First-principles data

InGaZnO₄ in the amorphous state, Zn atom (with a share of the trapped electrons; neighbours O at 1.94, 2.14 and 2.19 Å; nearest metal In at 2.58 Å; 3.68 Å from the defect) at interstitial H (charge -1; as a hydroxyl; nearest metals Ga at 2.5 Å, Ga at 2.5 Å, Zn at 2.6 Å, Zn at 3.0 Å and In at 3.3 Å) by HSE06 ΔSCF on r²SCAN geometries (remark: not checked against measurements; a learned potential made the glass; it may ionize in a larger cell; metals trap two of the electrons, and in HSE06 such forms are almost never as stable as charge +1; includes a lasting rearrangement of the glass; without the cell's charged background, about 0.2 eV higher per unit of positive charge) -> ΔBE(Zn 2p) relative to the Zn mean in the defect-free film -0.53 eV